Computed values

* AlOs (Pm-3m, no. 221), Zr substitutional on Al: PBEsol on r2SCAN geometries (remark: not checked against measurements) defect formation energy of dissolved Zr, chemical potentials fixed by bulk Zr and bulk Al -0.12 eV
* Si2H6 on fluorinated r-SnO2(110) with terminal and bridging F densities of 4.7 and 4.7 nm⁻², molecular adsorption, coverage 0.78 nm⁻²: r2SCAN+rVV10 (remark: not checked against measurements; the gap nearly closes, so it's sensitive to the cell and method; depends on the slab's thickness; at best metastable, as a reacted form is lower in r2SCAN+rVV10) E_ads (negative for stable adsorption) -0.36 eV
* Al(C2H5)3 adsorbed on Al-terminated γ-TiAl(110) precovered with 2.9 CH3CH(CH3)O per nm², 1.37 nm² cell: RPBE//rev-vdW-DF2 (remark: the same calculation in rev-vdW-DF2 missed its lab check on clean surfaces; it may split as it lands) adsorption energy (negative values indicate binding) 1.11 eV
* β-ZrF4(100) with one added ZrF4 unit, ligand transfer F* + SiCl4 → Cl* + SiFCl3, which hands Cl to the added Zr atom (originally bonded to 6 F; already with 1 Cl in place of as many F), 1.54 nm² cell: rev-vdW-DF2//r2SCAN+rVV10 (remark: r2SCAN+rVV10 missed its lab check on barriers) activation energy Ea, referenced to the adsorbed state 0.67 eV, transition state energy with respect to the separated reactants 0.29 eV, reverse activation energy from the adsorbed products 0.71 eV, overall barrier height with desorption, max(Ej − Ei) for state j after state i 0.67 eV
* surface Al(CH3)2Cl splitting into Al(CH3)Cl and CH3, all adsorbed, on Al/Ir-terminated IrAl(110) precovered with 9.8 F per nm², surface cell area 1.02 nm²: r2SCAN+rVV10//rev-vdW-DF2 (remark: the same calculation in rev-vdW-DF2 missed its lab check on clean surfaces' barriers; the layer has a lower arrangement that the search missed; the barrier may be too high, as the path starts above the reactants' lowest state; the saddle has no imaginary mode on a rigid slab; the surface itself rearranges; the layer rearranges into a higher form than its reference, and a lower one may exist; the search may have missed a lower arrangement of the layer; may include a further rebuilding of the surface; an earlier saddle may be higher; further bonds break past the saddle) transition-state energy referenced to the vapor-phase reactant -2.52 eV
* monoclinic ZrO2, complex formed by a Nb substitutional on Zr and a Ga substitutional on Zr, charge -1, spin 1/2, about C1 symmetry, nucleus: Zr with 7 O at 2.06 to 2.27 Å, 3.43 Å from the atom with the most spin: HSE06 hybrid DFT (remark: not checked against measurements) ⁹¹Zr quadrupole coupling constant CQ -23.3 MHz, asymmetry parameter η 0.12
* SiH3CH3_ad on the Si termination of tetragonal MoSi2(112) already bearing O adatoms at an areal density of 12.1 nm⁻², surface cell area 1.24 nm²: r2SCAN+rVV10//rev-vdW-DF2 (remark: the same calculation in rev-vdW-DF2 missed its lab check on clean surfaces; the surface itself rearranges; the layer has a lower arrangement that the search missed; may include a further rebuilding of the surface; it binds differently on the clean surface) change in E_ads with respect to the pristine surface (positive = less strongly bound) -0.33 eV
* clean Al(111), ordered monolayer of the thiol C11H25NS (R-SH → RS* + ½ H2, R = 11-aminoundecyl): r2SCAN+rVV10 on rev-vdW-DF2 geometries (remark: not checked against measurements; a thicker slab binds a little more weakly; a small difference, which magnifies errors) differential reaction energy per molecule from 3.63 to 4.15 molecules/nm² (negative = favorable) -1.5 eV, differential reaction energy per molecule from 4.15 to 4.84 molecules/nm² (negative = favorable) -1.7 eV
* Al(C2H5)3 on EtCp-covered Al/Ni-terminated NiAl(110) (3.0 EtCp per nm²), surface cell area 1.64 nm²: rev-vdW-DF2 (remark: it may split as it lands) Bader charge on the adsorbate (net) -0.02 e, adsorption-induced work function change 0.65 eV, harmonic ν_max of the adsorbate 2979 cm-1
* the aqueous cleavage of the Si-O bond of SiF3-OSi(OH)3 (a cluster model of SiO2) by F⁻, 4 further explicit waters, etchant at 1 mol/L, associative path: LC-ωPBE-D3(BJ)/SMD//B3LYP-D4 (remark: this method missed its lab check; in ωB97M-V/SMD it lies below a neighboring minimum, so is no barrier from that side) free energy of the third transition state (2 hydrogen transfers) relative to the isolated reactants at 25 °C -7.0 kJ mol⁻¹, ΔG(TS4) vs. separated reactants (H transfer, 25 °C) -12.4 kJ mol⁻¹
* Ag (Fm-3m, no. 225), C–vacancy complex, C at a site neighboring 6 Ag: PBEsol on rescaled r2SCAN geometries (remark: not checked against measurements; a site further from the vacancy may bind it more) vacancy trapping energy of interstitial carbon neglecting zero-point energy (positive when trapping is favorable) 0.01 eV, trapping energy of interstitial carbon at the vacancy (positive if trapping is favourable, including r2SCAN zero-point energy) 0.01 eV
* Cl at the Σ17 (530)[001] symmetric tilt boundary in bcc W, solute coverage of one atom per 0.88 nm²: r2SCAN meta-GGA (remark: only its sign was checked against measurements) ΔW_sep per solute atom (Rice-Wang), solute at the most stable site of either fracture surface, negative for embrittlement -5.10 eV, segregation-induced change in ideal work of fracture per unit area, solute at its most stable site on either fracture surface -0.93 J m-2
* clean Cu(111), C atom (in C10H14CuO4; bonded to 3 H and C; one of 4 alike) of the adsorbed product of the step Cu(acac)2 → Cu(acac)* + acac*, adsorbed at an areal density of 1.14/nm²: r2SCAN ΔSCF on r2SCAN+rVV10 geometries (remark: its lab check passed, but had no case like this; the product may have lower forms; the hole is probably overscreened in this small cell) C 1s core-level binding energy (CLBE, Fermi-level reference, aligned to one measured peak) 284.90 eV
* N on O's site near the interface of amorphous Al2O3 on amorphous InGaZn4O7, 6.4 Å into the amorphous InGaZn4O7 from interface 1, at a site bonded to 1 Ga + 1 In + 2 Zn: HSE06 hybrid DFT (remark: one site in one model; a metastable level; includes a wider rearrangement of the stack; not converged with the cell's size; this method missed its lab check) Et − Ev (+4/+3), a-InGaZn4O7 1.19 eV, separation between the amorphous InGaZn4O7 conduction-band edge and the +4/+3 trap level, EC − Et 1.28 eV, Et − Ev (+4/+3), a-Al2O3 0.86 eV, separation between the amorphous Al2O3 conduction-band edge and the +4/+3 trap level, EC − Et 4.58 eV, Et − Ev (+3/+2), a-InGaZn4O7 1.21 eV, separation between the amorphous InGaZn4O7 conduction-band edge and the +3/+2 trap level, EC − Et 1.26 eV
* non-crystalline Ta3N5, reaction Ta-N + NH3 → Ta-NH2 + H-N of one molecule with one Ta-N bond, for cleavage of one 1.97 Å bond selected for a low transition-state energy, where the attacked Ta has 5 N neighbors and the departing N has 3 Ta neighbors, with angles of 100° and 135° to the bond at that N: PBE0-D3(BJ) on r2SCAN+rVV10 geometries (remark: a learned potential made the glass; the attacked bond doesn't fully break) calculated Eg (Γ point, TS) 2.70 eV, calculated HOMO–LUMO gap of the product cell at Γ 2.70 eV
* AlAs, interstitial H atom, total magnetization (μB): 0 for q = +1, 1 for q = 0: HISS + one-dimensional multiphonon theory with HSE06 coupling (remark: one charge is never the lowest (negative U); one vibration describes it poorly; from an extrapolated curve; such values missed their lab check badly, and real capture can be far faster) direct MPE electron capture cross section at 300 K (initial charge +1) 9e-15 cm²
* Pb on the Ba site at the 180° ferroelectric domain wall on the (100) plane in tetragonal BaTiO3, epitaxially strained to SrTiO3 (a and b fixed), charge state q = 0, defect at fractional coordinates (0, 0, 0) of the non-polar parent cell, one defect per 65 Å² of wall: r2SCAN+rVV10 (remark: not checked against measurements; the defect partly reverses its neighbours) defect–wall interaction energy, with attraction counted as positive 0.000 eV, abs(ΔE) between the two domains 0.000 eV
* GaN, complex formed by a S substitutional on N and a Cd substitutional on Ga, charge +1, spin 1/2, about C1 symmetry, nucleus: Ga with 4 N at 1.93 to 1.95 Å, 1.95 Å from the atom with the most spin, the lower in isotropic coupling's size of 2 such: PBEsol on HSE06 geometries ⁶⁹Ga quadrupole coupling constant 8.35 MHz, spin density integrated over the atom's Voronoi cell 0.000 electrons
* amorphous InGaZnO4 of low density (5.24 g/cm³), O atom (bonded to 2 In and 2 Ga; to 2 In and 1 Ga without the defect; 3.34 Å from the defect) at interstitial H (charge +1; as a hydroxyl; nearest metals Ga at 2.4 Å, Ga at 2.6 Å, In at 2.8 Å, In at 3.1 Å and Zn at 3.3 Å): LAK on r2SCAN geometries (remark: such values missed their lab check; a learned potential made the glass; includes a lasting rearrangement of the glass) oxygen-17 quadrupolar coupling C_Q 2.91 MHz
* gas-phase protolysis TaH2Cp2Cl + HCl → TaHCp2Cl2 + H2: transition-state theory with Eckart tunneling on r2SCAN-D4//ωB97X-D3(BJ) (remark: the same calculation in ωB97M-V missed its lab check on rates) base-10 logarithm of the limiting high-pressure rate constant k∞ in cm³ molecule⁻¹ s⁻¹ at 100 °C -20.4, base-10 logarithm of the limiting high-pressure rate constant k∞ in cm³ molecule⁻¹ s⁻¹ at 200 °C -18.9, base-10 logarithm of the limiting high-pressure rate constant k∞ in cm³ molecule⁻¹ s⁻¹ at 300 °C -17.9, base-10 logarithm of the limiting high-pressure rate constant k∞ in cm³ molecule⁻¹ s⁻¹ at 400 °C -17.2
* the reaction ZrHCp2Cl* → ZrCp2Cl* + H* on Al-terminated D023-ZrAl3(110): r2SCAN+rVV10//rev-vdW-DF2 (remark: the same calculation in rev-vdW-DF2 missed its lab check; an earlier saddle may be higher) activation energy from the adsorbed reactant 0.71 eV
* non-crystalline Ga-Zn oxide of metal composition Ga:Zn = 1:5, O atom (bonded to 4 Zn; 2.74 Å from the defect) at interstitial H (charge -1; as H on metal; nearest metals Zn at 1.6 Å, Zn at 1.7 Å, Zn at 2.4 Å, Zn at 2.4 Å and Zn at 3.0 Å): r2SCAN meta-GGA (remark: not checked against measurements; a learned potential made the glass; usually not the lowest form at this charge; without the cell's charged background, about 0.2 eV higher per unit of positive charge; with the core hole its sign may differ) O 1s binding energy shift in the initial-state approximation, relative to the O mean in the pristine film -0.22 eV, initial-state chemical shift of the O 1s XPS binding energy from the same atom's defect-free value -0.27 eV
* sapphire (Al2O3), complex formed by an interstitial H atom and a Ca substitutional on Al, charge -1, spin 1/2, about C1 symmetry, nucleus: O with 3 Al at 1.84 to 1.92 Å, 1 H at 2.00 Å and 1 Ca at 2.29 Å, 2.0 Å from the atom with the most spin: DD-PBE0 on HSE06 geometries (remark: this charge is never the stable one) ¹⁷O hyperfine coupling (Axx + Ayy + Azz)/3 -53.0 MHz, uniaxial hyperfine constant b of the oxygen-17 nucleus (A∥ = a + 2b) -13.5 MHz, CQ(¹⁷O) 3.31 MHz, spin density integrated over the atom's Voronoi cell 0.073 electrons
* m-HfO2, complex formed by a Sc substitutional on Hf and a F substitutional on O, global-minimum configuration found for each charge state: HSEsol (remark: the supercell may bias an open shell's anisotropy; not checked against measurements) minimum eigenvalue of the elastic dipole tensor P(q = +1), electron chemical potential at the VBM (positive for a defect that expands the host) -1.2 eV, second-largest principal value of the elastic dipole tensor Pij at q = +1 with the Fermi level at the valence band edge (positive sign for expansion) 0.0 eV, maximum principal elastic dipole, charge +1, EF − E_VBM = 0 (positive for expansion) 1.1 eV
* SiO2(101) (α-cristobalite, 4.9 single silanols/nm²), band of the skeletal bend at CH bonded to two C and Hf (mixed with the bend of CH bonded to two C and Hf; skeletal bend at Hf bonded to six C and two O; the highest in wavenumber of 3 such; one mode per cell) at the reacting site after the step O-H* + Hf(MeCp)2Me(OMe) → O-Hf(MeCp)Me(OMe)* + MeCpH, cell area 1.6 nm²: r2SCAN+rVV10 (remark: such values missed their lab check in r2SCAN+rVV10; the product may have lower forms) harmonic frequency 872 cm-1
* amorphous oxide with a metal composition of In:Ga:Zn = 10:1:1, In atom (bonded to 5 O; 3.89 Å from the defect) at interstitial H (charge -1; as a hydroxyl; nearest metals In at 2.4 Å, In at 2.5 Å, In at 2.7 Å, In at 2.9 Å and Ga at 3.2 Å): HSE06 on r2SCAN geometries (remark: such values missed their lab check, which had only other elements; a learned potential made the glass; it may ionize in a larger cell; metals trap two of the electrons, and in HSE06 such forms are almost never as stable as charge +1; includes a lasting rearrangement of the glass) nuclear quadrupole interaction constant C_Q(¹¹⁵In) 355 MHz
* AlCo (Pm-3m, no. 221), tensile loading in the [100] direction, uniaxial stress state: r2SCAN meta-GGA (remark: run without spin, though a magnetic state lies lower at the highest stress; past the first instability in r2SCAN) strain perpendicular to both the pulling direction and [010] at 27.5% axial extension -7.6 %, strain perpendicular to both the pulling direction and [010] at 30% axial extension -8.1 %, strain perpendicular to both the pulling direction and [010] at 32.5% axial extension -8.6 %, strain perpendicular to both the pulling direction and [010] at 35% axial extension -8.9 %, strain perpendicular to both the pulling direction and [010] at 37.5% axial extension -9.3 %, strain perpendicular to both the pulling direction and [010] at 40% axial extension -9.6 %
* non-crystalline In-Ga oxide of metal composition In:Ga = 1:2, O atom (of a hydroxyl; neighbours Ga at 1.91 Å (which has 5 O), Ga at 2.07 Å (5 O), In at 2.31 Å (6 O); H at 1.003 Å; 1.0 Å from the defect) at interstitial H (charge +1; as a hydroxyl; nearest metals Ga at 2.3 Å, Ga at 2.5 Å, Ga at 2.6 Å, In at 2.8 Å and In at 2.9 Å): LAK ΔSCF on r2SCAN geometries (remark: a learned potential made the glass; without the cell's charged background, about 0.2 eV higher per unit of positive charge) O 1s core-level shift (CLS) from the mean O binding energy in the pristine film 1.74 eV
* the aqueous oxidation of the Si-H bond of Si(SiH3)(OH)2-H (a cluster model of silicon) by H2O2 with HCl, 3 further explicit waters, etchant at 1 mol/L, its parts already together, multistep oxidation: PBE0-D3(BJ)/SMD//B3LYP-D4 (remark: this method missed its lab check; the change with temperature is unreliable) per-bond log10 TST rate (rate in s⁻¹) for 1 M preassociated etchant at T = 80 °C -2.5
* non-crystalline Ga-Zn oxide of metal composition Ga:Zn = 2:1, O atom (neighbours Ga at 1.86 Å (which has 4 O), Zn at 1.99 Å (4 O), Zn at 2.00 Å (4 O), Zn at 2.09 Å (4 O)), defect-free, melt-quenched sample 1, broadened by 1 eV, energy scale aligned to the experimental peak of ZnO: r2SCAN with half a core hole (remark: such values missed their lab check; a learned potential made the glass) O K-edge absorption threshold (taken at a cross-section of 0.25 Mb) 532.76 eV, E_centroid (O K-edge XAS, 528–548 eV) 538.92 eV, O K-edge XANES peak energy (peak 1 of 3) 535.5 eV, O K-edge absorption peak energy (2nd of 3 peaks) 538.2 eV, energy of the 3rd of 3 peaks in the O K-edge XAS spectrum 544.5 eV
* planar-constrained hexagonal h-Al0.75Sc0.25N doped with Si on 6.25% of cation sites and charge-balanced by 2.08% cation vacancies, in-plane lattice fixed to that of wurtzite (0001) at -2% biaxial strain, one Al32Sc12Si3N48 special quasirandom structure: r2SCAN meta-GGA (remark: not checked against measurements) a-axis length 3.151 angstrom, c-axis lattice constant 4.654 angstrom
* AlN, Fe substitutional on Al, charge +1, spin 2, about C3v symmetry, nucleus: N with 3 Al at 1.90 to 1.94 Å and 1 Fe at 1.91 Å, 1.91 Å from the atom with the most spin, mean of 3 alike: HSE06 hybrid DFT ¹⁴N A-tensor eigenvalue of smallest magnitude 2.20 MHz, ¹⁴N A-tensor eigenvalue of intermediate magnitude 4.30 MHz, largest-magnitude principal value of the ¹⁴N hyperfine tensor 7.08 MHz, core contribution to A_iso(¹⁴N) -1.62 MHz